DFT results

[r²SCAN+rVV10] TaWMo2 (Fm-3m), (110) surface, 9.0 Å film: work function = 4.7 eV
[r²SCAN] ZnGeN2 (R-3m), (10-10) surface, 4.3 Å film: work function = 5.0 eV
[PBE] rock-salt LaSb (Fm-3m), (001) surface, 19.6 Å film: work function = 3.8 eV
[PBE] TiAl4, slab model of the (100) surface, t_film ≈ 11 Å, surface ∥ parent {210}_cubic, outermost Al → Ag: work function = 4.4 eV
[PBE] TaTiC2 (P4/mmm), (110)-oriented surface, thickness t = 8.8 Å: work function = 3.8 eV
[PBEsol] PtNiGeSi (Pmc21), (010) surface, 6.0 Å film: work function = 4.6 eV
[PBE+D3] Cu3Al4 (C2/m), (100)-oriented surface, thickness t = 8.8 Å: work function = 4.3 eV
[PBE] CoPtNi (P2/m), (001)-oriented surface, thickness t = 6.4 Å: work function = 5.0 eV
[PBE] B2 RuAl (Pm-3m), (110) surface, 12.6 Å film: work function = 4.9 eV
[PBEsol] orthorhombic copper germanium selenide (Imm2), (010)-oriented surface, thickness t = 17.8 Å: work function = 4.9 eV
[r²SCAN] WMo, (001) film, about 10 Å thick ({211} on the underlying cubic axes), with Nb for the outermost W: work function = 3.6 eV
[PBE] Ir3Rh (C2/m), (010)-oriented surface, thickness t = 8.1 Å: work function = 4.4 eV
[PBEsol] rutile vanadium dioxide, (100)-oriented surface, thickness t = 9.1 Å (remark: doubtful): work function = 5.7 eV [observed: VO2 (P21/c): work function = 4.81 eV]
[PBE] rocksalt hafnium nitride, (001)-oriented surface, thickness t = 6.8 Å: work function = 2.2 eV [observed: HfN (Fm-3m): work function = 3.7 eV]
[r²SCAN] YCo2Ge2 (I4/mmm), (100)-oriented surface, thickness t = 5.9 Å: work function = 4.2 eV
[LDA] MgAl5, slab model of the (010) surface, t_film ≈ 7 Å, surface ∥ parent {110}_cubic, outermost Al → Si: work function = 4.1 eV
[r²SCAN] LiPd, slab model of the (11-20) surface, ~10 Å thick: work function = 3.4 eV
[PBEsol] Fe5Ni2 (C2/m), (100) surface, 12.2 Å film: work function = 4.7 eV
[rVV10] Ge2Sb4SeTe7 (Cm), 2D form, layer count 2 (remark: doubtful): work function = 4.5 eV
[PBE] PtNi2 (P-3m1), (10-11)-oriented surface, thickness t = 10.7 Å: work function = 4.7 eV
[AM05] PdNiSi2 (Pmn21), (010)-oriented surface, thickness t = 16.0 Å: work function = 4.6 eV
[LDA] NiS (nickel(II) sulfide), 2D form: work function = 5.2 eV
[PBEsol+SOC] RuPt4, (001) film, about 14 Å thick ({110} on the underlying cubic axes): work function = 4.9 eV
[PBEsol] FeCoP (Pnma), (001)-oriented surface, thickness t = 6.5 Å: work function = 4.6 eV
[LDA] RuPd4AlI2 (I4/mmm), sheet, 2 layers: work function = 5.0 eV
[PBE+D3(BJ)] MoReS4 (C2/m), 2D form, layer count 2: work function = 4.4 eV
[PBE] MoW5 (Cmmm), (010)-oriented surface, thickness t = 20.2 Å: work function = 4.8 eV
[r²SCAN] Zn2PBr, selenium substitutional on phosphorus (Se(P)) in a sheet, x_Se = 25% (remark: doubtful): work function = 2.6 eV
[r²SCAN+rVV10] TaSnSe4 (P2/m), 2D form, 1L: work function = 5.4 eV
[LDA] Fe6SSe5 (Pm), 2D form, layer count 2 (remark: doubtful): work function = 4.3 eV
[PBEsol] Ru2CoSn (Fm-3m), (110)-oriented surface, thickness t = 4.3 Å: work function = 4.7 eV
[LDA] Ta3CrSe8, arsenic substitutional on selenium (As(Se)) (site 3 of 4) in a sheet, substituted fraction x = 1/24: work function = 5.1 eV